rhombohedral Ag4Bi3InS8 (space group R-3m, rhombohedral) / r²SCAN / stiffness matrix element C11: 107 GPa / stiffness matrix element C12: 51.2 GPa / stiffness matrix element C13: 51.7 GPa / stiffness matrix element C33: 87.9 GPa / stiffness matrix element C44: 6.1 GPa / stiffness matrix element C14: 1.5 GPa
tetragonal Y5Ru2Bi (space group I4/mcm, tetragonal) / r²SCAN / stiffness matrix element C11: 99.2 GPa / stiffness matrix element C12: 52.4 GPa / stiffness matrix element C13: 46.6 GPa / stiffness matrix element C33: 64.3 GPa / stiffness matrix element C44: 26.2 GPa / stiffness matrix element C66: 27.3 GPa
hexagonal Ca2IrZn3 (space group P63/mmc, hexagonal) / r²SCAN / stiffness matrix element C11: 102 GPa / stiffness matrix element C12: 50.2 GPa / stiffness matrix element C13: 60.5 GPa / stiffness matrix element C33: 150 GPa / stiffness matrix element C44: 41.2 GPa
orthorhombic PCl3 (space group Pnma, orthorhombic) / r2SCAN+rVV10 / stiffness matrix element C11: 13.2 GPa / stiffness matrix element C12: 5.4 GPa / stiffness matrix element C13: 5.8 GPa / stiffness matrix element C22: 18.9 GPa / stiffness matrix element C23: 5.7 GPa / stiffness matrix element C33: 15.9 GPa
tetragonal La2CoGa4Sn2 (space group I4/mmm, tetragonal) / r²SCAN / stiffness matrix element C11: 121 GPa / stiffness matrix element C12: 50.8 GPa / stiffness matrix element C13: 38.5 GPa / stiffness matrix element C33: 133 GPa / stiffness matrix element C44: 31.1 GPa / stiffness matrix element C66: 38.1 GPa
TaVGe4 (space group C2/m) / r²SCAN / stiffness matrix element C46: -1.9 GPa
monoclinic Mg7(PO4)2(OH)8 (space group P21/c, monoclinic) / r²SCAN / stiffness matrix element C11: 157 GPa / stiffness matrix element C12: 60.9 GPa / stiffness matrix element C13: 40.1 GPa / stiffness matrix element C22: 197 GPa / stiffness matrix element C23: 53.3 GPa / stiffness matrix element C33: 167 GPa
Fe4As5O13 (space group P-1) / r2SCAN+U / stiffness matrix element C11: 70.7 GPa / stiffness matrix element C12: 35.5 GPa / stiffness matrix element C13: 25.7 GPa / stiffness matrix element C22: 102 GPa / stiffness matrix element C23: 29.2 GPa / stiffness matrix element C33: 119 GPa
FeIrO4 (space group I41md) / r2SCAN+U / stiffness matrix element C11: 437 GPa / stiffness matrix element C12: 49.5 GPa / stiffness matrix element C13: 169 GPa / stiffness matrix element C33: 388 GPa / stiffness matrix element C44: 108 GPa / stiffness matrix element C66: 27.4 GPa
Ca2Ni5Zn5 (space group Pmmm) / r²SCAN / stiffness matrix element C44: 48.7 GPa / stiffness matrix element C55: 51.5 GPa / stiffness matrix element C66: 65.8 GPa
trigonal CsGd(SO4)2 (space group P-3, trigonal) / r²SCAN / stiffness matrix element C15: -0.9 GPa
orthorhombic Co2Ge (space group Pnma, orthorhombic) / r²SCAN / stiffness matrix element C44: 105 GPa / stiffness matrix element C55: 69.4 GPa / stiffness matrix element C66: 85.7 GPa
tetragonal Ce2WC2 (space group P42/mnm, tetragonal) / r²SCAN / stiffness matrix element C11: 252 GPa / stiffness matrix element C12: 59.7 GPa / stiffness matrix element C13: 77.5 GPa / stiffness matrix element C33: 178 GPa / stiffness matrix element C44: 63.1 GPa / stiffness matrix element C66: 65.6 GPa
BaEr2Si3O10 (space group P21/m) / r²SCAN / stiffness matrix element C46: 21.3 GPa
C36H30N4 (space group P-1) / r2SCAN+rVV10 / stiffness matrix element C24: -0.5 GPa / stiffness matrix element C25: -0.1 GPa / stiffness matrix element C26: 4.7 GPa / stiffness matrix element C34: 4.4 GPa / stiffness matrix element C35: 3.1 GPa / stiffness matrix element C36: 1.7 GPa
cubic Fr2Te (space group Fm-3m, cubic) / r2SCAN+rVV10 / stiffness matrix element C11: 17.3 GPa / stiffness matrix element C12: 8.9 GPa / stiffness matrix element C44: 3.1 GPa
orthorhombic BaCo2O4 (space group Pmmn, orthorhombic) / r2SCAN+U / stiffness matrix element C44: 37.0 GPa / stiffness matrix element C55: 103 GPa / stiffness matrix element C66: 14.9 GPa
monoclinic (C3H5ON2)(NO3) (space group Cc, monoclinic) / r2SCAN+rVV10 / stiffness matrix element C11: 22.3 GPa / stiffness matrix element C12: 14.7 GPa / stiffness matrix element C13: 9.2 GPa / stiffness matrix element C22: 31.8 GPa / stiffness matrix element C23: 11.9 GPa / stiffness matrix element C33: 88.3 GPa
Ba2Ta2O7 (space group Cmcm) / r²SCAN / stiffness matrix element C11: 324 GPa / stiffness matrix element C12: 44.2 GPa / stiffness matrix element C13: 120 GPa / stiffness matrix element C22: 115 GPa / stiffness matrix element C23: 48.5 GPa / stiffness matrix element C33: 245 GPa
monoclinic ZrNbO4 (space group C2/m, monoclinic) / r²SCAN / stiffness matrix element C46: -11.1 GPa
CuSF (space group P-1) / r²SCAN / stiffness matrix element C44: 37.2 GPa / stiffness matrix element C55: 23.6 GPa / stiffness matrix element C66: 24.4 GPa / stiffness matrix element C14: 6.9 GPa / stiffness matrix element C15: -12.5 GPa / stiffness matrix element C16: 1.8 GPa
tetragonal NbW (space group P4/nmm, tetragonal) / r²SCAN / stiffness matrix element C11: 361 GPa / stiffness matrix element C12: 211 GPa / stiffness matrix element C13: 165 GPa / stiffness matrix element C33: 376 GPa / stiffness matrix element C44: 70.6 GPa / stiffness matrix element C66: 123 GPa
tetragonal NaMnSb (space group P4/nmm, tetragonal) / r²SCAN / stiffness matrix element C11: 74.3 GPa / stiffness matrix element C12: 6.0 GPa / stiffness matrix element C13: 18.4 GPa / stiffness matrix element C33: 55.8 GPa / stiffness matrix element C44: 17.5 GPa / stiffness matrix element C66: 18.1 GPa
orthorhombic LiInF4 (space group Pbcn, orthorhombic) / r²SCAN / stiffness matrix element C44: 28.1 GPa / stiffness matrix element C55: 66.0 GPa / stiffness matrix element C66: 39.4 GPa
Mn3In2Sb3O14 (space group C2/m) / r2SCAN+U / stiffness matrix element C46: -9.7 GPa
monoclinic FePt8Cu2 (space group C2/m, monoclinic) / r²SCAN / stiffness matrix element C11: 338 GPa / stiffness matrix element C12: 210 GPa / stiffness matrix element C13: 165 GPa / stiffness matrix element C22: 309 GPa / stiffness matrix element C23: 206 GPa / stiffness matrix element C33: 342 GPa
triclinic Mg4In5Ga (space group P-1, triclinic) / r²SCAN / stiffness matrix element C11: 69.8 GPa / stiffness matrix element C12: 40.1 GPa / stiffness matrix element C13: 36.5 GPa / stiffness matrix element C22: 65.9 GPa / stiffness matrix element C23: 35.9 GPa / stiffness matrix element C33: 68.4 GPa
triclinic SrVF6 (space group P-1, triclinic) / r2SCAN+U / stiffness matrix element C24: 1.9 GPa / stiffness matrix element C25: 7.5 GPa / stiffness matrix element C26: 1.2 GPa / stiffness matrix element C34: 6.1 GPa / stiffness matrix element C35: 4.4 GPa / stiffness matrix element C36: 3.6 GPa
CuCr2O6 (space group P-1) / r2SCAN+U / stiffness matrix element C24: 22.9 GPa / stiffness matrix element C25: 4.4 GPa / stiffness matrix element C26: 10.9 GPa / stiffness matrix element C34: 18.2 GPa / stiffness matrix element C35: -17.3 GPa / stiffness matrix element C36: -7.4 GPa
norbergite-type Fe3BO6 / r2SCAN+U / stiffness matrix element C11: 316 GPa / stiffness matrix element C12: 138 GPa / stiffness matrix element C13: 127 GPa / stiffness matrix element C22: 327 GPa / stiffness matrix element C23: 133 GPa / stiffness matrix element C33: 337 GPa
tetragonal Ta2RuPtSn2 (space group I-42d, tetragonal) / r²SCAN / stiffness matrix element C11: 273 GPa / stiffness matrix element C12: 138 GPa / stiffness matrix element C13: 137 GPa / stiffness matrix element C33: 275 GPa / stiffness matrix element C44: 81.6 GPa / stiffness matrix element C66: 80.4 GPa
monoclinic BPN3H9 (space group P21/c, monoclinic) / r2SCAN+rVV10 / stiffness matrix element C44: 4.4 GPa / stiffness matrix element C55: 5.0 GPa / stiffness matrix element C66: 3.8 GPa / stiffness matrix element C15: 2.1 GPa / stiffness matrix element C25: -1.4 GPa / stiffness matrix element C35: -4.5 GPa